r2SCAN on HSE06 geometries gives Rh on Ti's site in tetragonal SrTiO3 [I4/mcm] (charge 0, spin 1/2, about C1 symmetry, nucleus: Rh with 6 O at 1.93 to 2.01 Å, part of the defect and with the most spin) (remark: transition-metal guests' couplings missed their lab check; some of the distortion may be the host's own; the orbital term is left out, and may be large) an isotropic ¹⁰³Rh hyperfine coupling a of 40.5 MHz and an axial ¹⁰³Rh hyperfine coupling b (A∥ = a + 2b) of 20.2 MHz.
r2SCAN on HSE06 geometries predicts that Rh on Sn's site in rutile SnO2 [P42/mnm] (charge +1, spin 1, about D2h symmetry, nucleus: Rh with 6 O at 1.94 to 1.96 Å, part of the defect and with the most spin) (remark: transition-metal guests' couplings missed their lab check; the orbital term is left out, and may be large) has an isotropic ¹⁰³Rh hyperfine coupling a of 35.1 MHz and an axial ¹⁰³Rh hyperfine coupling b (A∥ = a + 2b) of -9.48 MHz.
r2SCAN on HSE06 geometries predicts that Rh incorporated on the Ga sublattice (Rh_Ga) in wurtzite GaN [P6₃mc] (charge 0, spin 1, about C3v symmetry, nucleus: Rh with 4 N at 1.99 to 2.07 Å, part of the defect and with the most spin) (remark: transition-metal guests' couplings missed their lab check; the orbital term is left out, and may be large) has an isotropic ¹⁰³Rh hyperfine coupling a of 47.7 MHz and an axial ¹⁰³Rh hyperfine coupling b (A∥ = a + 2b) of 14.9 MHz.
r2SCAN on HSE06 geometries gives Rh incorporated on the Hf sublattice (Rh_Hf) in HfZrO₄ [Pc] (polar orthorhombic phase, Hf and Zr in alternate (001) planes, charge -2, spin 1/2, about C1 symmetry, nucleus: Rh with 5 O at 2.08 to 2.26 Å, part of the defect and with the most spin) (remark: transition-metal guests' couplings missed their lab check; the orbital term is left out, and may be large) an isotropic ¹⁰³Rh hyperfine coupling a of 17.9 MHz and an axial ¹⁰³Rh hyperfine coupling b (A∥ = a + 2b) of -21.4 MHz.